First-principles data

Mg$_{5}$HgSe$_{4}$Te$_{2}$ (P3m1) / LDA / cell volume per atom 28.5 Å³/atom
Sn4PbS2Se3 (Imm2), at 2 GPa / PET-OMat-S (machine-learned potential) / cell volume per atom 26.1 Å³/atom